DFT results

compound	system	theory	remark	atomic s spin population ρs in the PAW sphere [electrons]	atomic p spin population (PAW sphere) [electrons]
a-InGaZnO4 model prepared by cooling at 270 K/ps	O atom (neighbours Zn at 1.95 Å (which has 4 O), Zn at 1.97 Å (4 O), In at 2.21 Å (4 O), In at 2.49 Å (5 O); 3.15 Å from the defect) at an O vacancy (charge +1; the missing O was bonded to 1 In and 2 Zn; nearest metals Zn at 1.7 Å, In at 1.9 Å, Zn at 2.3 Å, In at 3.3 Å and Zn at 3.3 Å)	HSE06 on r2SCAN geometries	a learned potential made the glass; it may ionize in a larger cell; this form is never the stable one in HSE06	0.010	0.082